Calculated properties

Formula; Space group; Case; Functional; Remark; Result
amorphous indium gallium zinc oxide with an atomic ratio of In:Ga:Zn = 1:4:1; -; "O atom (of a hydroxyl; neighbours Ga at 2.06 Å (which has 5 O), In at 2.12 Å (5 O); H at 0.993 Å; 0.99 Å from the defect) at interstitial H (charge -1; as a hydroxyl; nearest metals Ga at 2.4 Å, In at 2.4 Å, Ga at 2.5 Å, Zn at 2.6 Å and Ga at 2.7 Å)"; LAK on r2SCAN geometries; "such values missed their lab check; a learned potential made the glass; metals trap two of the electrons, and in HSE06 such forms are almost never as stable as charge +1"; "oxygen-17 quadrupolar coupling C_Q -5.41 MHz; ηQ 0.71"
clean (0001) surface of hexagonal La2O3; -; "C atom (bonded to 3 F and C; one of 2 alike) of intact adsorbed hexafluoroacetylacetone (enol), coverage 0.83 per nm²"; PBEsol ΔSCF on r2SCAN+rVV10 geometries; "its lab check passed, but had no case like this; a little less sure, as it converged slowly"; C 1s core-level binding energy (CLBE, from the surface's pre-adsorption vacuum level, aligned to one measured peak) 296.54 eV
C dangling bond (backed by three Si) with the C replaced by B, near the interface of Al2O3 on 4H-SiC(0001); -; 1.1 Å into the 4H-SiC from interface 2, the C face, (000-1), of 4H-SiC against Al2O3; HSE06; one site in one model; "total spin magnetisation in charge state +2 0.00 μB; shortest bond distance from the B atom, to a neighbouring Si, charge state +2 1.918 Å; atomic charge of B in the intrinsic atomic orbital basis, charge state +2 -0.47 e"
ZrN; Fm-3m; Re on Zr's site, rich limits set by the pure elements or spontaneous vacancies, ignoring other compounds; RPBE on r2SCAN geometries; not checked against measurements; "solution energy of Re under Zr-rich conditions, relative to bulk Re 4.35 eV; solution energy of Re under N-rich conditions, relative to bulk Re 2.38 eV"
TiN(111):O (full layer at next-N sites) with H on 1 in 3 O; -; "band of the symmetric Ti-O stretch of O bonded to three Ti (the lower in wavenumber of 2 such; 7 modes per cell), 0.9 nm² cell"; rev-vdW-DF2; an idealized termination; mean length of the bonds involved in the stretch 1.976 Å
oxygen vacancy close to the interface between amorphous Al2O3 and (-201) β-Ga2O3; -; 1.4 Å into the amorphous Al2O3 from interface 1, at a site bonded to 3 Al; r2SCAN; "one site in one model; one charge is only metastable; a lower structure may be missing; the same calculation in HSE06 missed its lab check"; ε(+2/+1) above the β-Ga2O3 valence band maximum 3.21 eV
dissociation of adsorbed Si2H6 into adsorbed SiH3SiH2 and H on the I-covered, Si-terminated TaSi2(10-12) surface (6.5 I nm⁻²); -; 1.53 nm² cell; RPBE//rev-vdW-DF2; "the surface itself rearranges; an adsorbed state may be short-lived; the layer rearranges into a higher form than its reference, and a lower one may exist; the search may have missed a lower arrangement of the layer"; reverse barrier referenced to the products adsorbed separately 0.27 eV
SrHfO3 perovskite with 2 Bi on Sr sites and 1 strontium vacancy per 8 f.u.; -; lowest arrangement found, stress-free, space group Pm; r2SCAN+rVV10; not checked against measurements; maximum displacement d_max of O from its ideal site 0.53 Å
InN (P63mc) at a doping level of 2.0×10²¹ cm⁻³ (6.25% substitution of N by O); -; periodic array of neutral dopants, at the undoped r2SCAN lattice, no spin-orbit coupling; TASK on r2SCAN geometries; not checked against measurements; Fermi level position with respect to the conduction band edge (EF − Ec) 2.041 eV
monoclinic hafnia; -; Se_O, threefold O site, neutral, Se relaxed off the site, 1e20 defects/cm³, averaged over directions; r2SCAN + T-matrix and Boltzmann transport; "this method missed its lab check; the host's anharmonic force constants fit less well than usual"; "κL (300 K, defect mass perturbation only) 12.5 W m-1 K-1; lattice thermal conductivity at room temperature with defect scattering from force-constant changes only 10.5 W m-1 K-1"
amorphous In-Ga-Zn oxide (In:Ga:Zn = 10:1:1); -; O atom (neighbours In at 1.97 Å (which has 5 O), In at 2.10 Å (6 O), In at 2.20 Å (5 O)), defect-free, quenched sample 5, 1 eV broadening, energy scale calibrated to ZnO's measured peak; r2SCAN with a full core hole; "such values missed their lab check; a learned potential made the glass"; "oxygen K-edge XAS onset (0.25 Mb cross-section threshold) 530.76 eV; center of gravity of the O K-edge absorption from 528 to 548 eV 538.69 eV; E_peak (O K-edge XAS, peak 1 of 3) 532.4 eV; energy position of oxygen K-edge XANES peak 2 of 3 538.8 eV; E_peak (O K-edge absorption, peak 3 of 3) 545.0 eV"
a-InZnO (In:Zn = 5:1); -; O atom (bonded to 4 In at 2.10 to 2.28 Å), defect-free, quenched sample 6; r2SCAN; "such values missed their lab check; a learned potential made the glass"; "oxygen-17 quadrupolar coupling C_Q 3.86 MHz; ηQ 0.24"
BN; F-43m; Fe on B's site, charge 0, spin 5/2, about Td symmetry, nucleus: B with 4 N at 1.54 to 1.57 Å, 5.13 Å from the atom with the most spin, mean of 12 alike; r2SCAN on HSE06 geometries; in a test radical the isotropic part was over 25% off the all-electron value; "a_iso(¹¹B) 0.23 MHz; b(¹¹B) (A∥ = a + 2b) 0.19 MHz"
amorphous indium gallium zinc oxide with an atomic ratio of In:Ga:Zn = 1:2:1; -; O atom (bonded to 1 In, 1 Ga and 1 Zn at 1.84 to 2.07 Å), defect-free, quenched sample 7; r2SCAN; "such values missed their lab check; a learned potential made the glass"; "oxygen-17 quadrupolar coupling C_Q -3.81 MHz; ηQ 0.76"
V_N near the Si3N4/GaN interface on the polar faces of GaN; -; 3.7 Å into the amorphous Si3N4 from interface 2, the N face, (000-1), of GaN against Si3N4, at a site bonded to 3 Si; HSE06; "one site in one model; includes a wider rearrangement of the stack; the carrier is trapped on other atoms nearby; not converged with the cell's size; this method missed its lab check"; "thermodynamic charge transition level ε(+1/0) referenced to the GaN valence band maximum 1.32 eV; trap depth below the GaN conduction band edge, +1/0 transition 1.89 eV; (+1/0) charge transition level above the VBM of amorphous Si3N4 0.93 eV; energy from the +1/0 transition level up to the amorphous Si3N4 CBM 3.51 eV; thermodynamic charge transition level ε(0/-1) referenced to the GaN valence band maximum 1.69 eV; trap depth below the GaN conduction band edge, 0/-1 transition 1.52 eV"
Si-O bond cleavage in the Si(OH)3-OC2H5 cluster model of deposited SiO2 by the OH⁻ anion in aqueous solution; -; 3 further explicit waters, etchant at 1 mol/L, associative path; DLPNO-CCSD(T)/CBS//B3LYP-D4 plus ωB97M-V/SMD solvation; this method missed its lab check; "Gibbs free energy of association of the separated reactants into the reactant complex at 25 °C -8.2 kJ/mol; ΔG of TS1 for Si-O bond formation at 25 °C with respect to the separate reactants 43.3 kJ/mol; ΔG of the adduct intermediate with respect to the separate reactants at 25 °C 11.8 kJ/mol; free energy of the second transition state (Si–O bond breaking) relative to the isolated reactants at 25 °C 38.3 kJ/mol; free energy of the product complex with respect to the isolated reactants at 25 °C -11.9 kJ/mol"
a-InGaO (In:Ga = 3:1); -; "O atom (bonded to 4 In; 3.16 Å from the defect) at an O vacancy (charge 0; the missing O was bonded to 3 In and 1 Ga; nearest metals Ga at 1.6 Å, In at 2.0 Å, In at 2.3 Å, In at 2.7 Å and Ga at 3.4 Å)"; r2SCAN; "such values missed their lab check; a learned potential made the glass; it may ionize in a larger cell"; "oxygen-17 quadrupolar coupling C_Q -2.58 MHz; ηQ 0.55"
the second transition state in the aqueous cleavage of the Ga-As bond of Ga(OH)2(H2O)-AsH2 (a cluster model of GaAs) by HF; -; "6 further explicit waters, etchant at 1 mol/L, a path on which the metal first binds the new group; at this point: 2 H transfers"; B3LYP-D4/C-PCM; -; "interatomic distance r(Ga-As) for the bond to the departing group 2.428 Å; imag. freq. (abs. value) 880 cm-1"
amorphous phase of TiSi2O6; -; reaction Ti-O + NH3 → Ti-NH2 + H-O of one molecule with one Ti-O bond, at one 1.82 Å bond picked for a low transition state, with the attacked Ti bonded to 4 O, and the leaving O to 2 Ti at an angle of 131° to the bond; transition-state theory on r2SCAN+rVV10; "not checked against measurements; a learned potential made the glass; other bonds change too; may be several orders of magnitude too high; the search is unsure in glasses with a metal; a higher saddle may lie on the way; no tunnelling or back reaction"; "common logarithm of the rate constant in s⁻¹ at T = 25 °C, given a molecule neighboring the bond -1.5; log10 per-bond rate (s⁻¹, equilibrated with 1 bar of gas, 25 °C) -1.5"
carbon; Fd-3m; (C_i + Sn_C) complex, charge +1, Cs symmetry, local vibrational mode: the 2nd highest of 4 found about its light atoms; r2SCAN; the defect has a further local mode, which wasn't calculated; ¹²C→¹³C isotope shift of the harmonic frequency for the defect's C atom -32.8 cm-1
antipolar Pbca Hf0.5Zr0.5O2 co-doped with 6.25% Al and 3.12% Ti on the cation sublattice and charge-compensated by 1.56% vacancies on the O sublattice; -; stress-free, one quasi-random Zr15Hf14Al2TiO63 cell; r2SCAN+rVV10; -; "effective coordination of Al atoms 5.7; mean bond distance of Al to its bonded neighbours 1.969 Å; effective coordination of Hf atoms 6.7; mean bond distance of Hf to its bonded neighbours 2.126 Å; effective coordination of Zr atoms 6.7; mean bond distance of Zr to its bonded neighbours 2.142 Å"
β-Si3N4(0001) with 6.0 OH and 6.0 NH per nm²; -; etch step (*N)2(*NH)SiF + HF(g) + NH3(g) → (*N)2SiF2···*NH2 + NH3(g) (HF adding across the Si-N back bond (to *NH), with NH3 as the proton's relay), 1.50 nm² cell; transition-state theory on ωB97M-V//r2SCAN+rVV10 with a CCSD(T) cluster correction; "r2SCAN+rVV10 missed its lab check on barriers; a lower path may exist; the surface is metastable, as it has a lower form"; "log10(k/s⁻¹) from the adsorbed state at 25 °C -16.2; log10(k/s⁻¹) from the adsorbed state at 250 °C -3.9; log10(k/s⁻¹) from the adsorbed state at 600 °C 2.7"
gaseous CF3C≡CF; -; name: tetrafluoropropyne; G0W0@ωB97X-D3(BJ)//ωB97X-D3(BJ); -; "binding energy of occupied level 1, counted from the highest, with levels of like energy grouped 12.1 eV; binding energy of occupied level 2, counted from the highest, with levels of like energy grouped 15.5 eV; binding energy of occupied level 3, counted from the highest, with levels of like energy grouped 15.6 eV; binding energy of occupied level 4, counted from the highest, with levels of like energy grouped 16.2 eV; binding energy of occupied level 5, counted from the highest, with levels of like energy grouped 17.2 eV; binding energy of occupied level 6, counted from the highest, with levels of like energy grouped 19.0 eV"
silicon; -; Be_Si, charge -1, spin 1/2, about Cs symmetry, nucleus: Si with 4 Si at 2.36 to 2.37 Å, 3.91 Å from the atom with the most spin, mean of 2 alike; r2SCAN on HSE06 geometries; probably depends on the cell's size; net unpaired spin inside the atomic Voronoi polyhedron 0.024 electrons
clean Ru(0001); -; "band of the bend of CH bonded to two C and Ru (the 4th highest in wavenumber of 4 such; 2 modes per cell) at the reacting site after the step Cu(acac)2 → Cu(acac)* + acac*, 1.0 nm² cell"; r2SCAN+rVV10; the product may have lower forms; relative contribution of the named vibration to the band 50 %
ZrO2 (polar orthorhombic, No. 29) doped with V on 3.12% of cation sites and N on 1.56% of anion sites; -; stress-free, one quasi-random Zr31VO63N cell, uniform polarization reversal through the tetragonal structure; HSE06 on r2SCAN+rVV10 geometries; -; calculated electronic band gap (at the transition state) 3.61 eV
Sn at the coincidence interface of Ru(0001) with Ti-terminated TiN(111); -; one solute atom per 1.01 nm², matched at 16:13 surface cells, rotated by 13.9°, TiN strained by 0.3% and 0.3%; r2SCAN; "not checked against measurements; an idealized interface, with no sites tried inside the TiN"; segregation energy at the most stable site, relative to a substitutional site in bulk Ru (negative = favorable segregation) -0.77 eV
Ti5Si3; P63/mcm; Be on Si's site, rich limits set by the pure elements or spontaneous vacancies, ignoring other compounds; r2SCAN; not checked against measurements; "solution energy of Be under Ti-rich conditions, relative to bulk Be -0.20 eV; solution energy of Be under Si-rich conditions, relative to bulk Be 1.98 eV"
Rh(CH2CHCH2)(CO)2* → Rh(CH2CHCH)(CO)2* + H* on Rh(111) already carrying 7.9 × 10¹⁴ O adatoms/cm²; -; 1.01 nm² cell; harmonic transition-state theory on RPBE//rev-vdW-DF2; "the layer rearranges into a higher form than its reference, and a lower one may exist; the barrier may be too high, as the path starts above the reactants' lowest state; the search may have missed a lower arrangement of the layer; may be too fast, as any rise to the separated fragments isn't counted"; "decadic logarithm of the forward rate coefficient in s⁻¹ at 200 °C -4.4; decadic logarithm of the forward rate coefficient in s⁻¹ at 300 °C -1.3; decadic logarithm of the forward rate coefficient in s⁻¹ at 400 °C 0.9"
Mg on Hf's site near the interface of amorphous HfO2 on amorphous SiO2; -; 0.2 Å into the amorphous SiO2 from interface 2, at a site bonded to 7 O; r2SCAN; "one site in one model; a metastable level in HSE06; includes a wider rearrangement of the stack; involves a charge at which the stack's own anions bond to each other; not converged with the cell's size; the same calculation in HSE06 missed its lab check"; (0/-1) charge transition level above the VBM of amorphous HfO2 0.86 eV
Al(N(CH3)2)2 adsorbed on Al/Cu-terminated η2-CuAl(001) (axes b < c < a); -; -; r2SCAN+rVV10//rev-vdW-DF2; the same calculation in rev-vdW-DF2 missed its lab check; E_f (vs. Al(s), CH4(g), NH3(g), H2(g)) 1.24 eV
isolated Os adatom on a 1T-ZrS2 monolayer; -; -; transition-state theory on HSE06//r2SCAN+rVV10; "the same calculation in r2SCAN+rVV10 missed its lab check on barriers; assumes that the spin changes freely along the path; the prefactor is assumed, and may be tenfold off"; "jump rate per path along the easiest diffusion direction at 25 °C 0.0013 s⁻¹; jump rate per path along the easiest diffusion direction at 100 °C 2.3 s⁻¹; jump rate per path along the easiest diffusion direction at 250 °C 13000 s⁻¹; jump rate per path along the easiest diffusion direction at 400 °C 1.6e+06 s⁻¹"